Ca2ZrTiO6 [I4/m] was studied in SevenNet-l3i5 (machine-learned potential), where its average volume per atom equals 13 Å³/atom.

tetragonal ordered Ca0.5Sr0.5MnO3 [#123] was studied in DFT (LDA) (remark: not the ground state), where its average volume per atom equals 10 Å³/atom.